{"compound": "rutile GeO2", "space_group": "P42/mnm", "system": "+2.25% shear strain between [100] and [001]", "method": "rigid-ion Morse (force field)", "remark": "without LO-TO splitting", "maximum zone-center phonon frequency (no LO-TO splitting) [cm⁻¹]": 975, "observed": "unstrained GeO2 (rutile, P42/mnm): highest zone-centre phonon 870 cm⁻¹ (single crystal, B2g, Raman)"}
{"compound": "IrLaCsO4", "space_group": "I4mm, #107", "method": "SevenNet-l3i5 (machine-learned potential)", "elastic tensor component C44 [GPa]": 6.57}
{"compound": "MnCr2B2", "space_group": "Pnnm, #58", "method": "DFT-PBE", "lattice constant a [Å]": 6.874, "cell length b [Å]": 8.932, "unit-cell parameter c [Å]": 2.872}
{"compound": "Zn8S5Se3", "space_group": "P3m1", "method": "PET-OMat-S (machine-learned potential)", "volume [Å³ per atom]": 21.4}
{"compound": "TaPb2ScO6", "space_group": "Pmm2, #25", "method": "DFT-PBE", "lattice constant a [Å]": 4.046, "cell length b [Å]": 8.197, "unit-cell parameter c [Å]": 4.280, "density ρ [g/cm³]": 8.614, "mean distance to the closest neighbouring atom [Å]": 2.061, "min. Sc–1NN distance [Å]": 2.007}
{"compound": "MoSe2", "system": "sheet, +1% uniaxial strain along a shortest lattice vector", "method": "rev-vdW-DF2", "lowest ω_opt(Γ) (< 0 if imaginary) [cm⁻¹]": 161.2}
{"compound": "TiBaGe", "space_group": "P4/nmm, #129", "system": "(001) in-plane biaxial strain of -0.8%", "method": "DFT-r2SCAN", "(001) out-of-plane strain [%]": 0.613}
{"compound": "CrVCl6", "system": "sheet, +1% in-plane uniaxial strain perpendicular to the shortest lattice vector", "method": "DFT-r2SCAN", "remark": "doubtful: the cells may differ in a second way, such as a distortion that only some of them made, so their differences needn't come from the stated change", "computed VBM–CBM gap [eV]": 0.84}